Simulation summary

[DFT-r2SCAN] F on O's site in amorphous InGaZnO4 of low density (5.24 g/cm³), charge +1, as a fluoride ion, with F bonded to Ga at 1.88 Å, Zn at 2.05 Å (remark: a learned potential made the glass): highest harmonic wavenumber of the defect's atoms, with the host held = 433 cm-1, Bader charge of that F = -0.78 e
[RPBE] Ru_3 on bare β-Mo₂N-type tetragonal W₂N(001), lowest total energy among the structures sampled, no cluster-surface reaction (remark: the same calculation in r2SCAN+rVV10 missed its lab check; rests on an intact structure that is metastable against reacting with the surface; the surface is metastable, as it has a lower form): binding energy per atom against isolated adatoms (positive if bound) = -0.12 eV, energy to detach one atom as an isolated adatom = 0.26 eV, energy per atom relative to the bulk metal = 0.98 eV, binding energy per atom against free atoms (positive if bound) = 5.00 eV
[PBE0-D3(BJ) on r2SCAN+rVV10 geometries] a-SiO₂, reaction Si-O + CH3OH → Si-OCH3 + H-O of one molecule with one Si-O bond, one bond chosen for product stability, 1.62 Å long, coordination 4 O at the attacked Si and 2 Si at the leaving O, angle at that O 143° (remark: not checked against measurements; a learned potential made the glass): energy of the molecule beside the bond before it reacts (relative to the free gas and the empty glass) = -0.39 eV
[r2SCAN+rVV10] SnCl₄ on hydroxylated monoclinic HfO₂(1̄11) with 2.3 terminal and 2.3 bridging OH per nm², coverage 0.76 × 10¹⁴ cm⁻², molecular state (remark: a bond of the surface opens): shortest bond from adsorbate Cl to surface Hf = 2.64 Å, shortest bond from adsorbate Sn to surface O = 1.99 Å, largest change in Sn-Cl bond length on adsorption = 0.279 Å
[r2SCAN-D4//ωB97X-D3(BJ)] Br⁺ fragment ion production via e⁻ + GeH₃Br → GeH₃ + Br⁺ + 2e⁻ in the gas phase (remark: not checked against measurements): thermochemical threshold energy at 0 K = 15.29 eV
[ωB97X-D3(BJ)] gaseous SiCpF3⁺, doublet, cation of: (cyclopentadienyl)trifluorosilane: Hirshfeld charge on the Si atom = 0.66 e, Hirshfeld charge on the cyclopentadienyl ligand = 0.80 e, Hirshfeld charge on each F atom = -0.15 e, Hirshfeld spin population on the Si atom = 0.02, Hirshfeld spin population on the cyclopentadienyl ligand = 0.98, Hirshfeld spin population on each F atom = 0.00
[harmonic transition-state theory on r2SCAN+rVV10//rev-vdW-DF2] PH₃* → PH₂* + H* on the Ni/Si-terminated NiSi(010) surface (lattice parameters b < a < c) (remark: the same calculation in rev-vdW-DF2 missed its lab check on barriers): log10 of the forward rate constant in s⁻¹ (200 °C) = 8.2, log10 of the forward rate constant in s⁻¹ (300 °C) = 8.8, log10 of the forward rate constant in s⁻¹ (400 °C) = 9.3, log10 of the backward rate constant in s⁻¹ (300 °C, per site at unit coverages) = 1.6, log10 of the reaction probability per collision from the gas (300 °C) = 0.0
[r2SCAN+rVV10] Ge-doped wurtzite Al₀.₇₅Sc₀.₂₅N with Ge on 18.8% of cation sites and charge-compensating vacancies on 6.25% of cation sites, relaxed lattice parameters and positions (zero stress), one Al₂₄Sc₁₂Ge₉N₄₈ SQS, no configurational averaging: effective coordination number of N = 3.5, mean bond length of N = 1.918 Å
[PBE0-D3(BJ)/SMD//B3LYP-D4] Si–C bond cleavage in Si(OH)₃-CH₂SiH₃ (SiC or SiCO cluster model) via acid hydrolysis with H₃O⁺ in water, 3 additional explicit water molecules, 1 M etchant, dissociative pathway (remark: this method missed its lab check; probably too high, as the hydronium must stay beside the bond): Gibbs energy of the product complex relative to the separated reactants (25 °C) = -34.5 kJ/mol
[harmonic transition-state theory on rev-vdW-DF2] Ti(CH₃)* → Ti(CH₂)* + H* on C49 TiSi₂(021) (Si-terminated, a < c < b setting) (remark: this method missed its lab check on barriers; the barrier may be too low, as DFT didn't follow the whole path): log10 of the forward rate constant in s⁻¹ (200 °C) = 4.5, log10 of the forward rate constant in s⁻¹ (300 °C) = 5.9, log10 of the forward rate constant in s⁻¹ (400 °C) = 6.9, log10 of the backward rate constant in s⁻¹ (300 °C, per site at unit coverages) = 6.2
[RPBE on r2SCAN geometries] hexagonal tungsten monocarbide (P6̄m2, #187), Ag diffusing by the vacancy mechanism, W-substitutional, in a pair with V_W, rich limits at Δμi = 0 or zero vacancy formation energy, whichever is reached first, without other compounds (remark: the same calculation in r2SCAN missed its lab check; diffusion in real samples may be far faster): activation energy of diffusion with equilibrium vacancies (W-rich) = 8.94 eV, activation energy of diffusion with equilibrium vacancies (C-rich) = 8.54 eV
[HSE06+rVV10 on r2SCAN+rVV10 geometries] Hf/1H-MoSe₂ free-standing monolayer with one Se2 double vacancy, both Se atoms of a column removed (one Hf atom) (remark: not checked against measurements; leaving the opening costs more): barrier to pass through the sheet from where it lands = 1.95 eV
[RPBE] tetragonal HfCo₂Si₂ (I4/mmm, #139) (remark: not checked against measurements): electron-phonon coupling constant λ = 0.224, transport electron-phonon coupling constant λ_tr (along a) = 0.251, transport electron-phonon coupling constant λ_tr (along c) = 0.233, logarithmic average phonon energy ω_log = 20.1 meV
[PBEsol ΔSCF on r2SCAN+rVV10 geometries] Si(100)-(2×1), with one H on each dimer atom, C atom (in C10H10Ni; bonded to H, 2 C and Ni; one of 8 alike) of reacted NiCp2 (inserted into a surface Si-Si bond), coverage 0.85 per nm² (remark: its lab check passed, but had no case like this; other products may be lower): core-level C 1s binding energy (from the vacuum level of the adsorbate-free surface, calibrated to one measured line) = 289.29 eV
[binary-encounter-Bethe (BEB) theory on Hartree-Fock orbitals with an ωB97M-V threshold] gaseous SiH2(PH3), name: dihydrido(phosphine)silicon (remark: not checked against measurements): electron-impact ionization rate coefficient (Maxwellian electrons, kT = 2 eV) = 8e-16 m³/s, electron-impact ionization rate coefficient (Maxwellian electrons, kT = 3 eV) = 4.5e-15 m³/s, electron-impact ionization rate coefficient (Maxwellian electrons, kT = 5 eV) = 2.2e-14 m³/s, electron-impact ionization rate coefficient (Maxwellian electrons, kT = 10 eV) = 8.8e-14 m³/s
[r2SCAN-D4/SMD//B3LYP-D4 with no outer waters and a literature proton hydration energy] aqueous acid–base equilibrium [RuO₂F(OH)(H₂O)] ⇌ H⁺ + [RuO₂F(OH)₂]⁻ (remark: the same calculation in ωB97M-V/SMD missed its lab check; the method's mean absolute error on like measurements is 4.0 log units; a closed shell was kept, though an open one is lower): pKa at 25 °C = 0.7